Simulation summary

Task: estimate the r2SCAN meta-GGA result for a native osmium interstitial in OsAl (Pm$\bar{3}$m, No. 221) (remark: not checked against measurements; uses lower magnetic states in which it wasn't relaxed).
Answer: activation volume for migration 0.2 Å3, Vineyard prefactor 4.1 THz and imaginary mode frequency at the transition state (absolute value) 1.0 THz

Q: What does B2GP-PLYP-D3(BJ)//ωB97X-D3(BJ) give for the O-loss channel forming MoHCl⁻ in DEA to gaseous Mo(O)HCl (remark: not checked against measurements)?
A: The thermodynamic threshold energy at 0 K is 5.14 eV.

Q: What does LAK ΔSCF on r2SCAN geometries give for an O atom (bonded to 1 Ta at 2.03 Å and 2 Hf at 2.07 to 2.11 Å; 1.9 Å into the amorphous HfO2 from the electrode's outer plane) in a stack of TaN(001)/a-HfO$_2$/TaN(001) stack (remark: atoms' shifts narrowly missed their lab check; one small model of the interface; the shift's zero is unsure by a few tenths of an eV)?
A: The O 1s binding energy shift relative to the average in amorphous HfO$_2$ at 3 to 5.5 Å from the metal is -0.37 eV.

Task: estimate the r2SCAN ΔSCF on r2SCAN+rVV10 geometries result for a Si atom (bonded to H and 3 Cl, and to O and Ir of the surface) of intact adsorbed SiHCl3 on Ir(111), with a quarter layer of O in fcc hollows (2×2) (coverage 0.98 per nm²) (remark: not checked against measurements; partly dissociated, with a bond stretched by over 18%; at best metastable, as a reacted form is lower).
Answer: ΔE$_B$(Si 2p3/2) with Φ of the adsorbate-free surface added, referenced to the Si site bonded to H and 3 Cl in gaseous SiHCl$_3$ -2.78 eV, initial-state part of the Si 2p3/2 shift (relative to Si bonded to H and 3 Cl in gaseous SiHCl3, after adding the adsorbate-free surface's work function) 0.11 eV and final-state (screening) part of the Si 2p3/2 shift (relative to Si bonded to H and 3 Cl in gaseous SiHCl3, after adding the adsorbate-free surface's work function) -2.89 eV

Q: What does HSE06 on r2SCAN+rVV10 geometries give for polar orthorhombic (Pca21) HfO2 ((111) film at +2% biaxial strain, uniform polarization reversal with the polar and spacer layers swapping roles) (remark: not checked against measurements; may be too low, as this method's own top may lie elsewhere)?
A: The ferroelectric switching barrier is 31.4 meV per formula unit.

Task: estimate the PBEsol on rescaled r2SCAN geometries result for a free-standing 0.45 nm diameter [100] nanowire of Cu (Fm$\bar{3}$m, No. 225) (5 atoms per repeat) (remark: this method missed its lab check on elements' work functions).
Answer: workfunction ϕ 4.35 eV

Task: estimate the DFT (PBEsol) result for polar o-HfO$_2$ with 6.25% of the cations replaced by Al and 1.56% of the O sites left vacant as compensation ((111) film at -1% biaxial strain, one quasi-random Hf30Al2O63 cell, uniform polarization reversal with the polar and spacer layers swapping roles) (remark: not checked against measurements).
Answer: relative energy of the reversed state (initial state = 0, dopants not redistributed) 16.9 meV per formula unit and P$_s$ along c (ΔP/2) 44.8 μC/cm2

Task: estimate the optB88-vdW//rev-vdW-DF2 result for surface decomposition of CH$_2$C(CH)C(CH$_2$)CH$_2$* to CH$_2$C(C)C(CH$_2$)CH$_2$* + H* on the Al termination of RuAl(100) (remark: the same calculation in rev-vdW-DF2 missed its lab check).
Answer: E$_{TS}$ − E$_{IS}$, with the adsorbed reactant as initial state 1.54 eV

Q: What does LAK on r2SCAN geometries give for an O atom (neighbours Zn at 1.89 Å (which has 4 O), Zn at 1.96 Å (4 O), In at 2.05 Å (4 O), In at 2.62 Å (6 O); 1.84 Å from the defect) at an O vacancy (charge +2; the missing O was bonded to 2 In, 1 Ga and 1 Zn; nearest metals Zn at 2.0 Å, In at 2.2 Å, Ga at 2.3 Å, In at 2.6 Å and Zn at 3.1 Å) in In-Ga-Zn oxide (amorphous, 4:2:3 metal atomic ratio) (remark: such values missed their lab check; a learned potential made the glass)?
A: The ¹⁷O quadrupole coupling C_Q (eQV_zz/h) is 2.91 MHz and the η$_Q$ is 0.65.

Task: estimate the r2SCAN on PBEsol geometries result for antisite disorder in TiSi (Pnma, No. 62) (long-range order parameter 0.75, where 1 is ordered and 0 random) (remark: run without spin, though such a defect may be magnetic; the lattice partly rebuilt itself on relaxing; a cell changed shape, which a film might not allow).
Answer: rough proportion of the projected density of states (PDOS) at the Fermi energy due to titanium 93 % and rough proportion of the projected density of states (PDOS) at the Fermi energy due to silicon 7 %

Task: estimate the scalar-relativistic r2SCAN result for an isolated pair of neutral Fe and Rh atoms (lowest electronic state found, relative to the separate atoms) (remark: not checked against measurements).
Answer: pair interaction energy at an interatomic distance of 1.2 Å 36.88 eV, pair interaction energy at an interatomic distance of 1.3 Å 21.30 eV, pair interaction energy at an interatomic distance of 1.4 Å 11.93 eV, pair interaction energy at an interatomic distance of 1.5 Å 5.775 eV, pair interaction energy at an interatomic distance of 1.6 Å 2.093 eV and pair interaction energy at an interatomic distance of 1.8 Å -1.751 eV

Q: What does LAK + Landauer transport give for the bcc Mo Σ7(321)[$\bar{1}$11] symmetric tilt GB with B solute (interstitial, 1.08 solute atoms per nm²) (remark: the same calculation in r2SCAN missed its lab check on pure metals' clean boundaries; may not be converged)?
A: The impurity-induced excess boundary resistance (resistance × area) is -0.010 fΩ m², the specific resistance is 0.792 fΩ m², the mean electron reflection probability is 47.6 % and the area-normalized Landauer conductance is 0.6007 ×10¹⁵ S/m².